Computed values

| formula | space group | case | functional | largest spin moment on one atom [μB] |
|---|---|---|---|---|
| Al2NaKSi2 | P4mm | neutral missing aluminum atom (VAl), 48-atom supercell | HSE06 hybrid DFT | 0.046 |